Computed values

Calculations on interstitial N at the coincidence interface of B20 CoSi(001) with Ti-terminated TiN(111) (one solute atom per 1.15 nm², matched at 6:15 surface cells, rotated by 0°, TiN strained by 1.5% and -2.4%) with r2SCAN (remark: not checked against measurements; an idealized interface, with no sites tried inside the TiN; the host has moments that may be an artifact; the interface was relaxed in a higher electronic state; the conductor would break within itself first) yield a free-surface segregation energy from an interstitial site in bulk CoSi (negative if bound) (solute on the CoSi fracture surface) of -3.16 eV.